Computed values

Fe2RhCo2NiGa2 (P-4m2)
functional: hybrid DFT (HSE06)
density of states within about 0.2 eV of the Fermi energy: 0.127 states/eV per atom
DOS spin polarization near E_F: 99.68 %
largest on-site spin moment: 3.462 μ_B

VS3 (Cmcm), using the NbS3 cell parameters
functional: PBEsol+DMFT
largest long-lived d-shell local moment in the paramagnetic state: 0.990 μ_B
max. instantaneous d moment: 1.908 μ_B
quasiparticle mass enhancement: 3.410

ordered Hg0.5Zn0.5Se0.5Te0.5 (P1), P1 ordering, 58% unlike pairs
functional: Stillinger-Weber (force field)
Hill-averaged shear modulus G_H: 21.59 GPa
isotropic Young's modulus in the Voigt–Reuss–Hill (VRH) scheme: 57.48 GPa
largest normal-mode wavenumber at the simulation cell's Brillouin-zone center: 304.0 cm⁻¹
total-energy difference E − E(ordered Cc): 3.841 meV per atom
VRH Poisson's ratio: 0.331
aggregate compressional wave velocity V_P: 3.494 km/s

ZrTi3B2 (P1), P1 order with 41% unlike pairs
functional: DFT (PBEsol)
density of states within about 0.4 eV of the Fermi energy: 0.799 states/eV per atom
total-energy difference E − E(ordered Cm): -4.050 meV per atom